Calculated properties

MoReSi2 [No. 187] was studied in a learned potential, quasi-harmonic to first order, on a structure that the potential relaxed and DFT didn't, where its linear thermal expansion coefficient α_c at 300 K calculated with a machine learning interatomic potential equals 8.4 ×10⁻⁶ K⁻¹. Within a learned potential, quasi-harmonic to first order, on a structure that the potential relaxed and DFT didn't, boron nitride (BN) [No. 44] is found to have a linear thermal expansion coefficient α_c at 300 K calculated with a machine learning interatomic potential of 2.2 ×10⁻⁶ K⁻¹. As measured, BN (hexagonal, P63/mmc) has a linear thermal expansion coefficient of 40 10⁻⁶/K (along c). Within a learned potential, quasi-harmonic to first order, on a structure that the potential relaxed and DFT didn't, HfWCo [No. 74] is found to have a linear thermal expansion coefficient α_c at 300 K calculated with a machine learning interatomic potential of 5.8 ×10⁻⁶ K⁻¹. Within a learned potential, quasi-harmonic to first order, on a structure that the potential relaxed and DFT didn't, Sc3TaS7 [Cccm] is found to have a linear thermal expansion coefficient α_c at 300 K calculated with a machine learning interatomic potential of 9.8 ×10⁻⁶ K⁻¹. Within a learned potential, quasi-harmonic to first order, on a structure that the potential relaxed and DFT didn't, Ca4Al6O12Te [No. 217] is found to have a linear thermal expansion coefficient α_c at 300 K calculated with a machine learning interatomic potential of -0.6 ×10⁻⁶ K⁻¹. Within a learned potential, quasi-harmonic to first order, on a structure that the potential relaxed and DFT didn't, Pm3Pd20As6 [No. 225] is found to have a linear thermal expansion coefficient α_c at 300 K calculated with a machine learning interatomic potential of 12.9 ×10⁻⁶ K⁻¹. Sc2CoCu [No. 225] was studied in a learned potential, quasi-harmonic to first order, on a structure that the potential relaxed and DFT didn't, where its linear thermal expansion coefficient α_c at 300 K calculated with a machine learning interatomic potential equals 10.8 ×10⁻⁶ K⁻¹. strontium hafnium oxide (SrHfO3) [No. 62] was studied in a learned potential, quasi-harmonic to first order, on a structure that the potential relaxed and DFT didn't, where its linear thermal expansion coefficient α_c at 300 K calculated with a machine learning interatomic potential equals 11.0 ×10⁻⁶ K⁻¹. As measured, it has a linear thermal expansion coefficient of 11.3 10⁻⁶/K (perovskite, polycrystal, 300 to 1200 K).